Calculated properties

r2SCAN+rVV10 predicts that Ag₄TiTe₄ (#121) has a first-neighbor distance r(Ti–Te) of 2.69 Å and a first-neighbor distance r(Ag–Te) of 2.73 Å.
r²SCAN gives Y₆Mn₂In (#71) a shortest Mn–Mn bond length of 2.51 Å, a first-neighbor distance r(Y–Mn) of 2.91 Å and a first-neighbor distance r(Y–In) of 3.19 Å.